| formula | functional | remark | common logarithm of the rate constant of the forward reaction in s⁻¹ per site, at 200 °C and unit coverages | common logarithm of the rate constant of the forward reaction in s⁻¹ per site, at 300 °C and unit coverages | common logarithm of the rate constant of the forward reaction in s⁻¹ per site, at 400 °C and unit coverages | log10 of the reverse rate coefficient in s⁻¹ per surface site at 300 °C, for unit coverages of the reacting species |
|---|---|---|---|---|---|---|
| reaction Mo(N(CH3)2)2(NH)* + H* → Mo(N(CH3)2)(NH)* + HN(CH3)2* on Mo/N-terminated β-Mo2N(001) | harmonic transition-state theory on RPBE//rev-vdW-DF2 | the saddle is only one stage's, and another may be higher; DFT didn't follow the whole path | -3.1 | 0.0 | 2.1 | -2.2 |